DFT results

r2SCAN meta-GGA predicts that ordered Sn0.4Ge0.6 (C2/m) has an average volume per atom of 27 Å3/atom. r2SCAN meta-GGA gives RbLiZnF6 (P312) (under uniaxial strain of -0.75% in the [0001] direction) a length of lattice vector a of 5.139 Å, a c lattice constant of 6.048 Å, a calculated density of 3.263 g/cm3, a mean nearest-neighbour (NN) spacing of 1.994 Å, a shortest Zn–X distance (X in the first shell) of 1.885 Å and a d_max from Zn to its first coordination shell of 1.885 Å.